{"compound": "Co2Pt2NiAl", "space_group": "P4mm", "method": "EAM (force field)", "remark": "doubtful: it relaxed to a cell whose proportions differ from the given one's by over 8%", "bulk modulus [GPa]": 151}